Simulation summary

compound & space group & system & observed & method & remark & result \\
\hline
Cr5S4 & I4/m & - & - & r2SCAN+rVV10 & not the ground state; doubtful & volume 18.2 Å³ per atom \\
Ta2As & P-62m & - & - & LAK & - & formation energy -0.28 eV per atom \\
L12 HfPt3 & Pm-3m & - & HfPt3 (P63/mmc): formation enthalpy = -513 kJ/mol, or -1.33 eV/atom (298 K) & RPA@PBEsol & doubtful: it includes the strain energy of another functional's geometry & formation energy -1.14 eV per atom \\
VN & P-62m & - & - & r2SCAN & without LO-TO splitting & highest zone-center phonon 737 cm⁻¹ \\
Mg2SeTe & I-42d & +1.2% equibiaxial strain in (001) & - & MACE-MPA-0 (machine-learned potential) & - & energy relative to the unstrained cell 1.102 meV/atom; mean in-plane stress, positive in tension 0.479 GPa \\
MoNi2 & Immm & in the MoPt2 lattice & - & HSE06 & - & calculated band gap 0.00 eV \\
CdIr2Sn2 & P-3m1 & +3% equibiaxial strain in (0001) & - & HSE06 & - & calculated band gap 0.00 eV \\
SrPtAs & I41md & - & - & PBEsol & - & resistivity times mean free path, ρλ (along c) 28.87 10⁻¹⁶ Ω m²; energy relative to the P63/mmc structure -15.50 meV/atom \\